With HSE06-D3(BJ)//r2SCAN+rVV10, we obtain for the reaction AlCH3(g) → AlCH3* (adsorption of a growth species) on clean AlN (101̄0) facet (1.23 nm² cell) (remark: not checked against measurements) an adsorption energy Ead (more negative means stronger binding) of -3.16 eV.
Calculations on MoO2Cl2 adsorbed on amorphous Ta₂O₅ with 4.7 OH per 100 Å² of surface (1.27 nm² cell) with transition-state theory on optB88-vdW//r2SCAN+rVV10 (remark: not checked against measurements; includes a surface proton's move; one patch of a glass that a learned potential made; the slab has a lower form) yield an Arrhenius desorption activation energy of the intact molecule at 250 °C of 1.59 eV, a base-10 logarithm of the rate constant for desorption of the intact molecule in s⁻¹ at 150 °C of -0.3, a base-10 logarithm of the rate constant for desorption of the intact molecule in s⁻¹ at 250 °C of 3.4, a base-10 logarithm of the rate constant for desorption of the intact molecule in s⁻¹ at 350 °C of 5.8 and a base-10 logarithm of the rate constant for desorption of the intact molecule in s⁻¹ at 450 °C of 7.6.
Calculations on COS adsorbed on Si(100)-(2×1), with one OH and one H on each dimer, and every OH on the same side of the row (coverage 0.85 per nm², intact) with r2SCAN+rVV10 (remark: at best metastable, as a reacted form is lower in r2SCAN+rVV10) yield a surface deformation energy of 0.02 eV, a ΔE_def of the adsorbate of 0.00 eV, an interaction energy (E_int) of the distorted fragments, adsorbate and surface of -0.29 eV, an E_ads,nl (nonlocal dispersion part of the adsorption energy) of -0.13 eV, a ΔZPE_ads of 0.01 eV and a highest adsorbate harmonic frequency of 2098 cm-1.
With HSE06 ΔSCF on r2SCAN+rVV10 geometries, we obtain for a C atom (in C6H16NSi; bonded to 3 H and C; one of 4 alike) of reacted SiH3(NiPr2) (split into C6H16NSi (on Al and O) and H (on Al)) on Al₂O₃(0001) (α phase, clean surface) (coverage 0.73 per nm²) (remark: not checked against measurements; other products may be lower) a C 1s XPS chemical shift referenced to the C atom bonded to C and 3 H in the free SiH₃(NiPr₂) molecule of -0.34 eV.
With HSE06 on r2SCAN geometries, we obtain for an In atom (bonded to 5 O; 3.25 Å from the defect) at an O vacancy holding two H (charge +2; as one H on metal and a hydroxyl; the missing O was bonded to 1 In, 1 Ga and 1 Zn; nearest metals Zn at 1.7 Å, Ga at 2.0 Å, In at 2.8 Å, Zn at 3.3 Å and Zn at 3.3 Å) in a-InGaZnO (In:Ga:Zn = 5:1:6) (remark: such values missed their lab check, which had only other elements; a learned potential made the glass) a ¹¹⁵In quadrupolar coupling constant C_Q of 231 MHz.
Calculations on SnO₂ (P42/mnm) heavily doped with F to 1.7×10²¹ cm⁻³ (3.12% substitution of O) (periodic array of neutral dopants, at the undoped r2SCAN lattice, no spin-orbit coupling) with TASK on r2SCAN geometries (remark: the same calculation in HSE06 missed its lab check) yield a theoretical carrier-induced bandgap shift at matched electron density (undoped host, uniform neutralising background) of -0.030 eV, an absorption-edge blueshift for the pristine host with as many added electrons and a uniform compensating background of 1.717 eV, an optical effective mass m*_opt of the dopant-free host with as many extra electrons and a uniform neutralizing background of 0.456 m_e and an unscreened free-carrier plasma energy of the undoped crystal with as many electrons and a uniform neutralising background of 2.28 eV.
Calculations on Se on O's site in InGaZnO4 (P2/m) (Ga and Zn ordered in rows, charge +1, spin 1/2, on the O site with 2 Ga and 2 Zn at a mean 2.03 Å, about Cs symmetry, nucleus: O with 2 Ga at 1.88 Å and 1 Zn at 2.03 Å, 2.92 Å from the atom with the most spin) with r2SCAN on HSE06 geometries (remark: this charge is never the stable one) yield a ¹⁷O NQCC of 6.38 MHz and a Voronoi spin population of the atom of 0.045 electrons.
Calculations on a Ga dangling bond (backed by three N) with added H near the interface of SiO2 on the polar faces of GaN (0.7 Å into the GaN from interface 1, the Ga face, (0001), of GaN against SiO2) with HSE06 (remark: one site in one model; the passivant doesn't stay bonded at the defect; the defect moves or rebonds away from this site; its depth differs with its charge) yield a net spin magnetic moment in charge state +2 of 0.00 μ_B.
With PBEsol ΔSCF on r2SCAN geometries, we obtain for a Zr atom (bonded to 6 O at 2.04 to 2.34 Å and 1 F at 2.24 Å; bonded to the added F; 2.9 Å into the orthorhombic Hf0.5Zr0.5O2 from the electrode's outer plane that the polarization points away from) at F on O's site (1.3 Å outside the electrode's outer plane that the polarization points away from) in a stack of TiN(111)–orthorhombic Hf₀.₅Zr₀.₅O₂–TiN(111) sandwich structure with its oxygen content raised by 5.6 atoms/nm² (remark: atoms' shifts narrowly missed their lab check; one small model of the interface; the oxide has a head-to-head domain wall; without the defect, a final state screened by an electron from the metal, up to 1 eV under the poorly screened one; a final state screened by an electron from the metal, up to 1 eV under the poorly screened one) a Zr 3d chemical shift relative to the same atom in the absence of the defect of 0.07 eV, a Zr 3d initial-state shift referenced to the same atom without the defect of 0.20 eV and a screening part of the defect-induced Zr 3d core-level shift (same atom, with vs. without the defect) of -0.13 eV.
Calculations on the gas-phase dissociative electron attachment e⁻ + ZnMe(dmp) → Zn(dmp)⁻ (rearranged) + CH3 (dmp: 3-dimethylaminopropyl) with r2SCAN-D4//ωB97X-D3(BJ) (remark: not checked against measurements) yield a thermodynamic energy threshold E_thr at 0 K of 2.52 eV.
With r2SCAN, we obtain for a Zn atom (neighbours O at 1.90, 2.02, 2.07 and 2.11 Å; nearest metal In at 3.07 Å; 3.83 Å from the defect) at interstitial H (charge +1; as a hydroxyl; nearest metals Ga at 2.2 Å, Ga at 2.5 Å, Ga at 2.7 Å, In at 2.8 Å and Ga at 3.3 Å) in amorphous In-Ga-Zn oxide (In:Ga:Zn = 2:2:1) (remark: not checked against measurements; a learned potential made the glass; without the cell's charged background, about 0.2 eV higher per unit of positive charge; with the core hole its sign may differ) an initial-state ΔBE(Zn 1s) vs. the Zn mean in the defect-free film of 0.13 eV and a Zn 1s binding energy shift in the initial-state approximation, relative to the same atom without the defect of 0.45 eV.
With rev-vdW-DF2, we obtain for the reaction CHNH* → CH* + NH* on Ru(10-11) a stretched C-N bond length in the TS geometry (bond breaking) of 1.72 Å, a TS imaginary mode frequency with a frozen slab (absolute value) of 536 cm-1, a q_Bader(ads) at the TS of -0.80 e and a ΔE_ZPE‡ for the forward reaction of -0.07 eV.
With PBE0-D3(BJ), we obtain for the gas-phase reaction Ge(hfac)2 + H2O → Ge(OH)(hfac) + Hhfac (hfac: hexafluoroacetylacetonato) a transition-state imaginary wavenumber (magnitude) of 433 cm-1, a TS O-H bond distance (cleaving bond) of 1.222 Å, a TS Ge-O bond distance (cleaving bond) of 3.640 Å, an O···H separation in the TS structure for the nascent bond of 1.166 Å and a Ge···O separation in the TS structure for the nascent bond of 1.905 Å.
With transition-state theory on HSE06-D3(BJ)//r2SCAN+rVV10 with a ωB97M-V cluster correction, we obtain for the etch step (*O)2SiF2 + CF3(g) → (*O)SiF2(CF3) + *O• (CF3• breaking the Si-O back bond, from the Si side) on amorphous SiO₂ with 4.1 × 10¹⁴ F atoms/cm² (at a site with one Si that starts bonded to F at 1.56, F at 1.58, O at 1.60 and O at 1.61 Å, whose 1.61 Å bond breaks, 1.45 nm² cell) (remark: r2SCAN+rVV10 missed its lab check on barriers; a lower path may exist; one patch of a glass that a learned potential made; one site of one small amorphous model; semilocal DFT tends to lower or remove radicals' barriers; the surface is metastable, as it has a lower form) a decadic logarithm of the barrier-crossing frequency per vacant site in s⁻¹ from the gas at 1 Torr and 25 °C of -43.6, a decadic logarithm of the barrier-crossing frequency per vacant site in s⁻¹ from the gas at 1 Torr and 250 °C of -24.2, a decadic logarithm of the barrier-crossing frequency per vacant site in s⁻¹ from the gas at 1 Torr and 600 °C of -13.6 and a log10 of the rate constant in s⁻¹ for passage from the adsorbed state through the TS at 25 °C of -34.0.
With transition-state theory on HSE06-D3(BJ)//r2SCAN+rVV10, we obtain for the reaction N-H* + RuO4 → N-RuO3(OH)* on β-Si3N4(0001) with 6.0 Si-H and 6.0 NH per nm² (1.50 nm² cell, gas at 10 Pa) (remark: r2SCAN+rVV10 missed its lab check on sticking probabilities; an electron probably moves on adsorption; with estimated vibrations) a log10 of the rate constant from the adsorbed state in s⁻¹ at 250 °C of -2.6.
Calculations on the Mg_Al–Hf_Al defect pair at the (213̄0) 180° domain wall in wurtzite AlN (an IDB* with a kink every 2½ cells, whose step moves those kinks, charge 0, defect at (0.333, 0.667, 0) and (-0.333, 0.333, -0.5) of the non-polar parent's cell, one defect per 82 Å² of wall) with PBEsol on r2SCAN+rVV10 geometries (remark: not checked against measurements) yield an overall DW propagation barrier across the defect site (easier direction) of 1.031 eV, an overall energy barrier for the domain wall to pass the defect, harder direction of 1.162 eV and a clean-wall barrier for an equal wall area of 0.940 eV.
Calculations on an O vacancy with added 2 H near the interface of amorphous Al2O3 on amorphous InGaZnO4 (1.6 Å into the amorphous InGaZnO4 from interface 2) with HISS (remark: one site in one model; includes a wider rearrangement of the stack; the passivant doesn't stay bonded at the defect; not checked against measurements) yield a total detachment energy of 2 H to free atoms at unchanged charge state +1 of 3.68 eV.
Calculations on an O vacancy in amorphous In-Ga-Zn oxide (In:Ga:Zn = 4:1:1) with HSE06 (remark: a learned potential made the glass; not checked against measurements) yield a standard deviation over sites of the lowest single-hop vacancy migration barrier, charge +2 of 0.24 eV.
Calculations on one Ni atom on free-standing graphene with a 555-777 divacancy with RPBE on r2SCAN+rVV10 geometries (remark: the same calculation in r2SCAN+rVV10 missed its lab check) yield an Eb at the lowest-energy site, relative to the free atom (positive = bound) of 1.73 eV, a transition-state energy for penetration relative to the free atom of 1.21 eV, an energy relative to an adatom on the pristine sheet at its deepest site of -0.98 eV and a relative energy of the pass-through transition state (zero: adatom on pristine sheet) of 1.97 eV.
Calculations on the gas-phase reaction HfEt4 + H2O → HfEt3(OH) + C2H6 with ωB97M-V//PBE0-D3(BJ) (remark: not checked against measurements) yield an enthalpy change of the reaction at 298 K of -198.6 kJ/mol, a Gibbs free energy change of the reaction at 298 K and 1 bar of -201 kJ/mol, a Gibbs free energy change of the reaction at 500 K and 1 bar of -204 kJ/mol and a Gibbs free energy change of the reaction at 700 K and 1 bar of -207 kJ/mol.
With one-shot HSE06 on r2SCAN+rVV10 orbitals and geometries, we obtain for a substrate-free TiO₂ film (tetragonal rutile, P42/mnm) with (110) orientation and 4 layers of cations (2×1 cell, with 5 H2O taken up on each face per 38 Å² cell) (remark: not checked against measurements; some molecules are loosely bound and turn easily; sensitive to the arrangement of H; the k-mesh can miss a band edge) a VBM depth below the mean vacuum level of the two faces of 7.47 eV.
With r2SCAN, we obtain for Ru on Hf's site in monoclinic HfO2 (P21/c) (net spin 1 μB at charge -1 and 0 μB at charge -2) a ΔQ in the one-dimensional configuration coordinate diagram (-1/-2) of 2.29 amu^½ Å and a largest atomic displacement between the -1 and -2 charge states of 0.16 Å.
With r2SCAN, we obtain for polar orthorhombic (Pca21) Hf0.5Zr0.5O2 with Ga on 6.25% of the cation sites and compensating vacancies on 1.56% of the O sites (clamped to the polar phase's (111) plane at 0% biaxial strain, in its own lowest orientation, one quasi-random Hf15Zr15Ga2O63 cell) (remark: not checked against measurements) an energy relative to the polar orthorhombic Pca2_1 film of 0.0 meV per formula unit.
Calculations on gaseous Zr(OtBu)⁺ (triplet, cation of: (tert-butoxo)zirconium) with ωB97X-D3(BJ) yield a zero point energy (ZPE) of 3.436 eV.
With r2SCAN+rVV10, we obtain for Cu_1 on clean InP(110) (remark: this method missed its lab check on barriers) an adatom migration barrier for hopping in the second most favorable direction of 0.942 eV.
Calculations on a neutral Ge atom interacting with a neutral W atom in vacuum (lowest electronic state found, the interaction energy over the bare nuclei's repulsion) with scalar-relativistic r2SCAN (remark: not checked against measurements) yield a Coulomb screening factor for atoms 0.35 Å apart of 0.0841, a Coulomb screening factor for atoms 0.4 Å apart of 0.0651, a Coulomb screening factor for atoms 0.45 Å apart of 0.0514, a Coulomb screening factor for atoms 0.5 Å apart of 0.0411, a Coulomb screening factor for atoms 0.6 Å apart of 0.0260 and a Coulomb screening factor for atoms 0.7 Å apart of 0.0166.
Calculations on a Co substitutional on Ga in wurtzite gallium nitride (#186) (charge -1, 3 unpaired electrons, no free-carrier scattering, 1e20 defects/cm³) with HSE06 (partly with r2SCAN force constants) + T-matrix and Boltzmann transport (remark: the same calculation in r2SCAN missed its lab check on dopants that give free carriers; the defect's scattering is probably a little low; leaves out scattering by the defect's spin or reorientation) yield an average phonon-defect scattering rate at 1 THz due to force-constant changes only of 0.019 ns⁻¹, an average phonon-defect scattering rate at 1.5 THz due to force-constant changes only of 0.097 ns⁻¹, an average phonon-defect scattering rate at 2 THz due to force-constant changes only of 0.31 ns⁻¹, an average phonon-defect scattering rate at 3 THz due to force-constant changes only of 1.8 ns⁻¹, an average phonon-defect scattering rate at 4 THz due to force-constant changes only of 13 ns⁻¹ and an average phonon-defect scattering rate at 6 THz due to force-constant changes only of 24 ns⁻¹.
Calculations on the wet-etch step in which HF in water breaks the Ge-O bond of the GeO₂ cluster model Ge(OH)₂F-OGe(OH)₃ (3 further explicit waters, etchant at 1 mol/L, associative path) with ωB97M-V/SMD//B3LYP-D4 (remark: this method missed its lab check; in ωB97M-V/SMD it lies below a neighboring minimum, so is no barrier from that side) yield a ΔG‡(TS2, H transfer) measured from the separated reactants at 25 °C of -2.2 kJ/mol, a G(TS4) − G(separated reactants) for H transfer at 25 °C of 6.9 kJ/mol and a ΔG(TS5) vs. separated reactants (H transfer, 25 °C) of 13.5 kJ/mol.
Calculations on the homogeneous gas reaction in which InF₃ and Al(CH₃)₃ swap ligands to yield In(CH₃)F₂ and Al(CH₃)₂F with ωB97X-D3(BJ) yield an In-C bond length in the first product (bond formed by the reaction) of 2.11 Å, a Mayer bond order of the first product's new indium–carbon bond of 1.10, a Hirshfeld charge of In in the first product of 0.81 e, a r_Al–F (new bond in product 2) of 1.67 Å, a Mayer bond order (MBO) of the newly formed Al–F bond in the second product of 1.06 and a charge on the aluminum centre in the second product by Hirshfeld partitioning of 0.65 e.
Calculations on B-site In at the (111) ISF in boron nitride (BN) (#216) (charge 0) with PBEsol on r2SCAN geometries (remark: not checked against measurements) yield an E_seg at the site nearest the fault plane, negative for binding of -0.527 eV.
Calculations on a Zn atom (neighbours O at 1.81, 1.86 and 2.03 Å; nearest metal Zn at 2.76 Å; 4.17 Å from the defect) at an O vacancy (charge +1; the missing O was bonded to 4 Zn; nearest metals Zn at 1.8 Å, Zn at 1.9 Å, Zn at 2.0 Å, Zn at 2.4 Å and Zn at 3.1 Å) in non-crystalline Ga-Zn oxide of metal composition Ga:Zn = 1:5 with LAK on r2SCAN geometries (remark: not checked against measurements; a learned potential made the glass; the isotropic part lacks core polarization; this form is never the stable one in HSE06) yield an A_iso(⁶⁷Zn) of 20.9 MHz, a smallest-magnitude principal component of the zinc-67 hyperfine interaction of 20.4 MHz, a zinc-67 principal hyperfine parameter A of intermediate magnitude of 20.6 MHz and a principal ⁶⁷Zn HFCC (largest in magnitude) of 21.5 MHz.
With HSE06 on r2SCAN+rVV10 geometries, we obtain for an unsupported (010) nanosheet comprising 6 cationic layers of orthorhombic Pca21-ZrO₂ (polar axis c, with 4 H2O taken up on each face per 27 Å² cell) (remark: not checked against measurements) an energy with respect to the bulk monoclinic (P21/c) phase and isolated H₂O at 0 K of -108.2 meV per cation and a bulk energy difference ΔE, parent phase minus monoclinic (P21/c) phase of 62.7 meV per cation.